crystal  case  method  remark  Sn–V pair migration energy along [-101] (Cu sites) [eV]  Sn–V pair migration energy along [1-21] (Cu sites) [eV]
Sn diffusion along the coincidence interface of Cu(111) with Ru(0001)  matched at 13:12 surface cells, rotated by 16.1°, Ru strained by -2.7% and -2.7%  DFT-r2SCAN  this method missed its lab check; an idealized interface  0.97  0.97